First-principles data

MACE-MPA-0 (machine-learned potential) gives InGa2AlAs4 [Pmm2] (remark: without LO-TO splitting) a highest zone-center phonon of 333 cm⁻¹.
r²SCAN gives triclinic MgIn₂SeS₃ [No. 1] (+3.6% strain along the [100] axis, no transverse cell relaxation) (remark: without LO-TO splitting) a highest zone-center phonon of 330 cm⁻¹.